Simulation summary

CH3NH* dissociation to CH3* and NH* on the mixed Ni/Si termination of NiSi(010) (b < a < c setting)
functional: r²SCAN+rVV10//rev-vdW-DF2
remark: not checked against measurements
reaction energy (each species adsorbed separately): -1.04 eV

eta2-AlCu
functional: PBEsol + Boltzmann transport
remark: the same calculation in r2SCAN missed its lab check
phonon-limited resistivity at 295 K (xx, along a): 5.64 μΩ cm
phonon-limited resistivity at 295 K (yy, along b): 3.90 μΩ cm
phonon-limited resistivity at 295 K (zz): 4.78 μΩ cm
phonon-limited resistivity at 295 K (xz): 0.666 μΩ cm
phonon-limited resistivity at 295 K (averaged over directions): 4.62 μΩ cm

NiPW in P-62m, No. 189, geometry optimized at the r²SCAN level
functional: HSE06 hybrid DFT
mean Fermi velocity: 3.25 ×10⁵ m/s

alpha-quartz O2Si in P3221, No. 154, C-P pair (C_O–P_Si), charge +1, spin 1, about C1 symmetry, nucleus: C with 1 P at 1.71 Å and 1 Si at 1.82 Å, part of the defect and with the most spin
functional: PBEsol on HSE06 geometries
isotropic ¹³C hyperfine coupling a: 100 MHz
axial ¹³C hyperfine coupling b (A∥ = a + 2b): -35.5 MHz
net spin on the atom (in its Voronoi cell): 1.595 electrons

gas-phase dissociative electron attachment e⁻ + MoCl3(NCMe) → MoCl2(NCMe) + Cl⁻, NCMe: acetonitrile
functional: ωB97M-V//ωB97X-D3(BJ)
remark: not checked against measurements
thermochemical threshold energy at 0 K: -0.47 eV

O-containing (21-31) twin boundary (TB) in HCP Ru, 1.07 solute atoms/nm²
functional: DFT (PBEsol)
remark: the same calculation in r2SCAN missed its lab check
segregation energy from its most stable site in bulk Ru (negative if bound) (most stable site): -2.21 eV

amorphous InGaZnO4, O atom (bonded to 1 In, 1 Ga and 1 Zn; to 1 In, 1 Ga and 2 Zn without the defect; 2.98 Å from the defect) at an O vacancy (charge +2; the missing O was bonded to 1 In, 1 Ga and 1 Zn; nearest metals In at 2.1 Å, Zn at 2.2 Å, Ga at 2.4 Å, Zn at 2.9 Å and Zn at 3.0 Å)
functional: r2SCAN meta-GGA
remark: such values missed their lab check; a learned potential made the glass
quadrupole coupling C_Q of ¹⁷O: 5.10 MHz
field-gradient asymmetry η: 0.67

electron-impact dissociative attachment of GeCl3(NCO) gas forming GeCl2(NCO) and Cl⁻
functional: B2GP-PLYP-D3(BJ)//ωB97X-D3(BJ)
remark: not checked against measurements
thermochemical threshold energy at 0 K: 0.33 eV

As-doped Mo(110) (one substitutional dopant, site 2.1 Å below the surface)
functional: rev-vdW-DF2
height of As above the clean surface's top atoms: -2.17 Å
displacement of As from the lattice site: 0.04 Å
distance from As to the nearest Mo: 2.68 Å
Bader charge of As: -0.63 e
largest displacement of a host atom: 0.07 Å

CH2CHCCH adsorbed on the Si-terminated (10-11) surface of hexagonal MoSi2
functional: detailed balance with unit sticking on optB88-vdW//rev-vdW-DF2
remark: the same calculation in rev-vdW-DF2 missed its lab check on binding energies
log10 of the desorption rate constant in s⁻¹ (200 °C): -15.5
log10 of the desorption rate constant in s⁻¹ (300 °C): -9.3
log10 of the desorption rate constant in s⁻¹ (400 °C): -4.9

iPrOH adsorbed on bare Ge(100), with buckled dimers (p(2×2)), molecular adsorbate, areal density 0.78 nm⁻²
functional: r²SCAN+rVV10
net Bader charge on the adsorbate: 0.03 e
vacuum level shift on adsorption: -0.56 eV

gas-phase dipolar dissociation e⁻ + FeI2(CO) → FeI2⁻ + CO⁺ + e⁻
functional: B2GP-PLYP-D3(BJ)//ωB97X-D3(BJ)
remark: not checked against measurements
thermochemical threshold energy at 0 K: 12.13 eV

Ru substituting for Ni at the Σ5 (310)[001] symmetric tilt grain boundary in CsCl-type NiAl, 1.29 solute atoms per nm²
functional: DFT (PBEsol)
remark: not checked against measurements
segregation energy from the same sort of site in bulk NiAl (negative if bound) (most stable site): -0.36 eV

a free-standing (001) film of 7 cation layers cut from polar orthorhombic (Pca21) HfO2, polar axis c, bare, faces named by its polarization as cut
functional: r²SCAN+rVV10
remark: not checked against measurements; the film left that phase as it relaxed, and what it became depends on the search
mean bond length of O bound to 2 cations (at the polarization's positive face): 2.03 Å
mean Bader charge of O bound to 2 cations (at the polarization's positive face): -1.28 e
mean bond length of O bound to 3 cations (at the polarization's positive face): 2.04 Å
mean Bader charge of O bound to 3 cations (at the polarization's positive face): -1.27 e
mean bond length of O bound to 4 cations (at the polarization's positive face): 2.23 Å
mean Bader charge of O bound to 4 cations (at the polarization's positive face): -1.36 e

otherwise H-terminated Si(001)-(2×1) with nonrebonded SB steps, reaction Si2H6(g) → Si2H5* + H* (dissociative adsorption) at two neighbouring atoms of a step's edge (bare Si and bare Si), lateral cell area of 4.73 nm²
functional: RPBE//r²SCAN+rVV10
remark: r2SCAN+rVV10 missed its lab check on barriers; a spin crossing wasn't calculated; its electronic state is in doubt
activation barrier (from the adsorbed state): 0.22 eV
transition-state energy (relative to the separated reactants): 0.65 eV
reverse barrier: 2.25 eV
overall barrier (largest rise from any state to a later one): 0.65 eV

Si3Ge (space group P-4m2) in which In replaces 6.25% of the Ge atoms (7.5×10²⁰ cm⁻³), ordered alloy supercell, periodic charge-neutral doping, pristine r2SCAN lattice constants, SOC not included
functional: HSE06 on r²SCAN geometries
remark: not checked against measurements
energy of the conduction valley at 0.33 of the way from Γ to Z relative to the band edge (undoped host): 0.179 eV
change on doping in the energy of the conduction valley at 0.33 of the way from Γ to Z relative to the band edge: -0.007 eV